Simulation summary

Compound	Symmetry	Case	Theory	Remark	Result
NiAs-type titanium arsenide	P6₃/mmc	under 6 GPa pressure	PET-OMAD-S (machine-learned potential)	doubtful: it relaxed to a cell whose proportions differ from the given one's by over 8%	atomic volume 16 Å³/atom
ordered HfS₀.₅Se₁.₂₅Te₀.₂₅	P3m1	-	r2SCAN+D3(BJ)	without LO-TO splitting	top zone-centre optical mode 303 cm⁻¹
PtSnS (platinum tin sulfide)	Pca2₁	-	LDA	doubtful: it includes the strain energy of another functional's geometry	heat of formation -0.7 eV atom⁻¹
intermetallic ZrTi₂ZnIn₂	I4/mmm	-	r²SCAN	-	cell parameter a 4.242 Å; lattice parameter c 24.98 Å; calculated density 7.123 g/cc; average distance from each atom to its closest neighbor 2.909 Å
Lu2OSeF2	R-3m	+2% biaxial strain in the (11-20) plane	PBEsol	-	E(ε) − E(0) 6.537 meV/atom; average in-plane stress (tensile positive) 3.419 GPa
Mg2SrBr6	P-62m	-	HSE06	-	theoretical band-gap energy 3.3 eV
Ta2CrMn2Fe	C2/m	-	vdW-DF-cx	-	theoretical band-gap energy 0.0 eV
Pb₃MgSe₂Te₂	R3m	-	DSH+SOC	-	theoretical lowest direct bandgap 0.461 eV